First-principles data

Task: estimate the LDA+SOC result for ScBN2 (P-6m2) (on the lattice of AlBN2).
Answer: calculated E_gap 0.00 eV

Q: What does LDA give for ordered W0.25Mo0.75N (P-6m2, no. 187)?
A: The lattice parameter a is 2.825 Å, the unit-cell parameter c is 11.29 Å, the ρ_calc is 11.23 g/cm3, the nearest-neighbor distance averaged over all atoms is 2.135 Å, the shortest W nearest-neighbour distance is 2.117 Å and the longest W bond length in the first coordination shell is 2.117 Å.